{"formula": "trigonal Ge₂Bi₂Se₅", "sg": "P3̄m1", "case": "sheet, 2 layers thick", "xc": "r2SCAN meta-GGA", "calculated band gap [eV]": 0.72}
{"formula": "metallic silver", "case": "(0001) film, roughly 14 Å in thickness, outermost Ag sites occupied by Cu", "xc": "GGA-PBE", "calculated band gap [eV]": 0.00}
{"formula": "Sn2SeS3", "sg": "P-3m1", "case": "sheet, 1 layer", "xc": "r2SCAN+D3(BJ)", "calculated band gap [eV]": 1.60}
{"formula": "tetragonal La₂MnFeSi₂", "sg": "P4̄m2", "xc": "GGA-PBEsol", "calculated band gap [eV]": 0.00}
{"formula": "KLaTi2O6", "sg": "I-42m", "case": "(100) surface, 5.5 Å film", "xc": "HSE03", "calculated band gap [eV]": 4.49}
{"formula": "rhombohedral GeHfCl₆", "sg": "R3̄m", "xc": "HSE06@PBE", "calculated band gap [eV]": 4.15}
{"formula": "ZrSeTe", "case": "sheet", "xc": "HSE06 hybrid DFT", "calculated band gap [eV]": 0.23}
{"formula": "HgZn2SeTe2", "sg": "Imm2", "xc": "HSE06@PBE", "calculated band gap [eV]": 1.07}